formula & symmetry & theory & result \\
\hline
monoclinic BaPt$_2$Ga$_2$ & #14 & DFT (r2SCAN) & electrons per atom (filled shells, Ba 5p) 6.0; band centre from the Fermi level (filled shells, Ba 5p) -13.82 eV; electrons per atom (filled shells, Pt 5d) 9.1; band centre from the Fermi level (filled shells, Pt 5d) -3.52 eV; electrons per atom (filled shells, Ga 4s) 1.3; band centre from the Fermi level (filled shells, Ga 4s) -6.69 eV \\
tetragonal NaTlCl$_4$ & #88 & r2SCAN+rVV10 & mean electron effective mass 0.53 electron masses \\
rhombohedral Mn$_3$Sn$_2$Se$_2$ & #166 & DFT (r2SCAN) & states at Fermi level with spin-orbit coupling 0.43 per eV per atom \\
trigonal Cs$_2$NaCoH$_6$ & #164 & DFT (r2SCAN) & elastic constant (C11) 28.5 GPa; elastic constant (C12) 10.4 GPa; elastic constant (C13) -2.0 GPa; elastic constant (C33) 48.4 GPa; elastic constant (C44) 3.9 GPa; elastic constant (C14) 0.3 GPa \\
Sr13Pd2 & P-1 & DFT (r2SCAN) & field gradient Vzz (Pd) -0.51 ×10²¹ V/m²; field gradient's asymmetry (Pd) 0.26; quadrupole coupling size (Pd) 8.13 MHz; highest NQR line (Pd) 2.41 MHz \\
orthorhombic Rb$_5$Tl$_3$O & #63 & r2SCAN shifted to the HSE06 gap with spin–orbit coupling & calculated onset above band gap 0.26 eV; onset of direct absorption at 10 per μm 0.94 eV; direct absorption at 589 nm 53 per μm; efficiency of an ideal solar cell 0.5 μm thick by direct absorption 7.8 % \\
C11H16N4O2S & P-1 & r2SCAN+rVV10 & nearest neighbours (H–O) 0.98 Å; nearest neighbours (H–N) 1.02 Å; nearest neighbours (C–H) 1.08 Å; nearest neighbours (C–N) 1.32 Å; nearest neighbours (C–O) 1.35 Å; nearest neighbours (C–C) 1.39 Å \\
triclinic C$_{10}$H$_{12}$Cl$_2$N$_4$O$_2$Zn & #2 & r2SCAN+rVV10 & field gradient Vzz (Zn) -7.17 ×10²¹ V/m²; field gradient's asymmetry (Zn) 0.85; quadrupole coupling size (Zn) 21.2 MHz; highest NQR line (Zn) 5.73 MHz \\